Computed values

[TM] Sr4BiTe3 [Pm-3m, #221], neutral tellurium antisite on the strontium site (next to 2 Bi and 4 Te), 32-atom supercell: D(E) averaged from about 0.4 eV below to about 0.4 eV above E_F = 0.467 states/eV per atom
[HSE06] Cd8S7Se [R3m], neutral Cd interstitial, 48-atom cell: theoretical largest energy gap near the Fermi level = 1.042 eV, theoretical HOMO-LUMO energy gap ΔE_HL = 0.497 eV